Computed values

Calculations on the magnesium cadmium mercury sulfide MgCd2Hg2S5 in Imm2 with DFT-PBEsol (remark: doubtful) yield an average high-frequency dielectric constant of 7.522, a lattice thermal conductivity at 300 K, averaged over x, y and z of 1.962 W m-1 K-1, a directionally averaged lattice thermal conductivity at 300 K without isotope scattering of 1.994 W m-1 K-1 and a directionally averaged long-wavelength refractive index of 2.743.
With rev-vdW-DF2, we obtain for Li2SnSTe2 in P3m1 a V/N of 24.3 Å³ per atom.
Calculations on the scandium indium gallium nitride ScIn3GaN5 in R3m with PET-MAD-S 1.6 (machine-learned potential) yield a K0 of 144 GPa.
With DFT-HSE06, we obtain for CdZn2In2O6 in R3m (-3% biaxial strain in the (11-20) plane) (remark: doubtful: two programs disagree under PBEsol) an energy difference ΔE with respect to the unstrained lattice of 13.50 meV per atom.
With MN15-L, we obtain for the barium ruthenium tantalum oxide Ba2RuTaO6 in Fm-3m a calculated electronic band gap of 0.00 eV.
Calculations on Ga4BAs5 in R3m (-0.5% uniaxial strain along [11-20]) with DFT-HSE06 yield a V/N of 21.0 Å³ per atom.
Calculations on InBPSb in P21/m with DFT-PBEsol yield a V/N of 20.6 Å³ per atom.
With DFT-r2SCAN, we obtain for the hafnium titanium aluminum carbide Hf2TiAlC4 in Pmmm a resistivity ρ at 300 K of 28.7 micro-ohm cm.